PBEsol run on alpha-PbO2-type polymorph of TiO2 with 1 gallium and 1 antimony co-substituted for titanium in every 16 formula units, stress-free, lowest-energy arrangement identified (remark: the same calculation in r2SCAN+rVV10 missed its lab check; these methods wrongly put other TiO2 phases below rutile; the α-PbO2-type cell's phonons weren't tested) finished: E − E_rutile = -11.1 meV per formula unit
HSE06 on r2SCAN+rVV10 geometries run on anatase-phase TiO2 doped with 1 Ti-site and 1 interstitial Zn per 8-formula-unit cell, stress-free, lowest-energy arrangement identified (remark: the same calculation in r2SCAN+rVV10 missed its lab check; functionals give different forms of the rutile cell; these methods wrongly put other TiO2 phases below rutile) finished: E − E_rutile = -72.7 meV per formula unit
PBEsol run on dysprosium- and tantalum-doped TiO2 anatase (1 Dy and 1 Ta in place of titanium in 16 formula units), stress-free, lowest-energy arrangement identified (remark: the same calculation in r2SCAN+rVV10 missed its lab check; the rutile cell can't hold a distortion that may lower it; these methods wrongly put other TiO2 phases below rutile) finished: E − E_rutile = -52.2 meV per formula unit
HSE06 on r2SCAN+rVV10 geometries run on anatase TiO2 with 2 Sc for Ti and 1 W for Ti in 16 formula units, lowest arrangement found, stress-free (remark: the same calculation in r2SCAN+rVV10 missed its lab check; the rutile cell can't hold a distortion that may lower it; these methods wrongly put other TiO2 phases below rutile) finished: E − E_rutile = -83.0 meV per formula unit